Computed values

r2SCAN+rVV10, for the best-conducting or the mean polarisation run on potassium tantalum sulfide (KTa3S6) in R32 finished: threshold energy for interband transitions to give ε″ = 1 (most conductive or averaged polarisation) = 2.43 eV, lowest plasmon energy ħω_p (highest-conductivity or averaged polarization) = 1.11 eV
r2SCAN, for the best-conducting or the mean polarisation run on SrAlSi in P-6m2 finished: threshold energy for interband transitions to give ε″ = 1 (most conductive or averaged polarisation) = 0.80 eV, lowest plasmon energy ħω_p (highest-conductivity or averaged polarization) = 12.64 eV
r2SCAN, for the best-conducting or the mean polarisation run on antiperovskite SnSc3C finished: threshold energy for interband transitions to give ε″ = 1 (most conductive or averaged polarisation) = 0.91 eV, lowest plasmon energy ħω_p (highest-conductivity or averaged polarization) = 0.66 eV
r2SCAN, for the best-conducting or the mean polarisation run on CoSbTe in Pmn21 finished: threshold energy for interband transitions to give ε″ = 1 (most conductive or averaged polarisation) = 0.57 eV